Calculated properties

| crystal | space group | functional | mean electron mass [electron masses] |
|---|---|---|---|
| GePN3 | Amm2 | PBE+D3(BJ) | 0.44 |